Relaxed structures from a DFT study of O on C's site next to Ti on Si's site in SiC (P63mc); 4H polytype, on the hexagonal site of C and the quasi-cubic site of Si

They can include metastable forms, forms that only their symmetry keeps from distorting, and reference structures, such as a clean host or a free molecule. Many lattices were held, and may come from another functional. Learned potentials proposed many of the starting structures, and made any amorphous part.

A supercell with the defect (79 C, 1 O, 79 Si and 1 Ti atoms, charge -1, net moment 1 μB), relaxed in HSE06:
160
Lattice="-6.1558 10.6622 0 7.6948 -2.6655 -10.0772 -12.3116 -5.3311 0" pbc="T T T"
Si 1.545 -2.678 -10.073
Si -0.005 0.012 -10.071
Si 1.567 2.664 -10.074
Si 0.027 5.344 -10.07
Si -2.987 5.438 -9.951
Si -1.398 2.687 -9.948
C -6.155 -5.327 -8.2
C -3.072 -5.329 -8.197
C -7.689 -2.662 -8.195
C -4.611 -2.66 -8.197
C -1.534 -2.662 -8.188
C 1.539 -2.664 -8.185
C 4.62 -2.661 -8.194
C -9.228 0.002 -8.194
C -6.147 0.009 -8.204
C -3.074 0.005 -8.189
C 0.001 0.002 -8.182
C 3.071 0.004 -8.2
C -10.768 2.666 -8.194
C -7.683 2.668 -8.203
C -4.572 2.691 -8.168
C 1.552 2.665 -8.181
C -6.151 5.332 -8.19
C 0.008 5.334 -8.181
C -1.481 2.652 -8.101
C -3.062 5.384 -8.106
Si -4.613 -6.218 -7.571
Si -3.076 -3.553 -7.567
Si -0.002 -3.561 -7.559
Si -6.15 -3.548 -7.571
Si -7.681 -0.877 -7.569
Si -4.616 -0.879 -7.568
Si -1.545 -0.886 -7.557
Si 1.533 -0.89 -7.562
Si 4.609 -0.887 -7.583
Si -9.217 1.781 -7.569
Si -6.105 1.806 -7.596
Si -3.088 1.79 -7.555
Si 3.089 1.779 -7.56
Si -7.687 4.438 -7.568
Si -4.612 4.425 -7.557
Si 1.55 4.444 -7.554
Si 0.005 7.115 -7.558
Si 0.032 1.763 -7.51
Si -1.525 4.451 -7.516
Si -3.079 7.139 -7.518
C -7.727 -6.235 -5.713
C -9.232 -3.556 -5.667
C -6.16 -3.558 -5.683
C -3.081 -3.555 -5.674
C -10.772 -0.89 -5.659
C -7.695 -0.886 -5.675
C -4.622 -0.888 -5.673
C -1.545 -0.891 -5.659
C 1.523 -0.894 -5.671
C -12.316 1.778 -5.665
C -9.232 1.775 -5.674
C -6.158 1.775 -5.671
C -10.781 4.441 -5.682
C -7.699 4.438 -5.672
C -6.163 7.106 -5.661
C -3.068 1.771 -5.646
C 0.015 1.769 -5.63
C -1.536 4.445 -5.634
C -4.62 4.451 -5.648
C -3.089 7.116 -5.643
Si -6.192 -5.35 -5.094
Si -7.689 -2.661 -5.053
Si 3.065 -0.008 -5.059
Si -10.767 2.668 -5.052
Si -10.762 -2.666 -5.027
Si -4.619 -2.671 -5.049
Si -1.547 -2.669 -5.041
Si -12.307 0.005 -5.029
Si -9.229 0.003 -5.044
Si -6.156 0.002 -5.046
Si -3.084 -0.002 -5.038
Si -0.005 -0.008 -5.03
Si -7.693 2.664 -5.046
Si -4.618 2.665 -5.05
Si -1.536 2.659 -5.027
Si -9.242 5.333 -5.048
Si -6.162 5.328 -5.04
Si -3.087 5.333 -5.03
Si -4.628 7.997 -5.034
Si -1.55 7.999 -5.048
C -12.426 5.264 -3.262
C -9.272 -5.345 -3.182
C -7.693 -2.661 -3.171
C -4.622 -2.681 -3.175
C -9.234 -0.001 -3.154
C -13.877 2.642 -3.174
C -10.766 2.664 -3.17
C -9.25 5.334 -3.172
C -10.769 -2.666 -3.143
C -12.31 0.002 -3.144
C -6.161 -0.014 -3.144
C -3.089 -0.012 -3.146
C -0.015 -0.008 -3.145
C -7.707 2.667 -3.144
C -4.624 2.659 -3.15
C -1.54 2.662 -3.14
C -6.171 5.328 -3.147
C -3.088 5.322 -3.144
C -7.705 7.99 -3.144
C -4.632 7.99 -3.148
Si -7.743 -4.443 -2.557
Si -12.333 3.512 -2.552
Si -10.904 6.146 -2.604
Si -10.783 -4.449 -2.521
Si -12.308 -1.776 -2.517
Si -9.224 -1.776 -2.519
Si -6.141 -1.808 -2.52
Si -3.097 -1.796 -2.526
Si -13.86 0.882 -2.519
Si -10.767 0.896 -2.52
Si -7.696 0.887 -2.524
Si -4.625 0.881 -2.524
Si -1.548 0.882 -2.52
Si -15.397 3.55 -2.531
Si -3.085 3.548 -2.521
Si -9.251 3.582 -2.52
Si -6.164 3.551 -2.525
Si -7.719 6.211 -2.524
Si -4.626 6.214 -2.521
Si -6.165 8.88 -2.517
C -12.318 3.427 -0.709
C -13.967 6.276 -0.712
C -10.79 -4.445 -0.628
C -12.304 -1.771 -0.625
C -9.224 -1.759 -0.624
C -6.111 -1.833 -0.607
C -13.859 0.873 -0.627
C -10.752 0.888 -0.625
C -7.691 0.891 -0.622
C -4.619 0.883 -0.624
C -1.538 0.897 -0.625
C -3.083 3.546 -0.626
C -15.39 3.552 -0.637
C -9.258 3.62 -0.606
C -6.159 3.557 -0.625
C -7.654 6.232 -0.616
C -4.606 6.22 -0.625
C -9.202 8.909 -0.62
C -6.146 8.89 -0.622
Ti -12.091 5.458 -0.384
Si -13.846 -2.659 -0.009
Si -10.763 -2.666 -0.01
Si -7.702 -2.692 -0.007
Si -12.306 0.009 -0.01
Si -9.232 0.001 0
Si -3.068 0.02 -0.004
Si -0.001 0.005 -0.005
Si -16.917 2.668 -0.007
Si -13.84 2.665 -0.021
Si -10.796 2.673 -0.005
Si -4.623 2.662 -0.008
Si -15.385 5.337 -0.021
Si -3.073 5.324 -0.007
O -10.35 6.459 -0.033
